Within r²SCAN, cubic Zr3Zn3N in Fd-3m is found to have a volume of 15.8 Å³ per atom. trigonal LaPdSbO6 in P312 was studied in r²SCAN, where its volume equals 13.8 Å³ per atom. Ca3CoScO6 in R-3c was studied in r2SCAN+U, where its volume equals 11.5 Å³ per atom. Within r2SCAN+rVV10, tetragonal Ba4BiAsO in I4mm is found to have a volume of 35.1 Å³ per atom.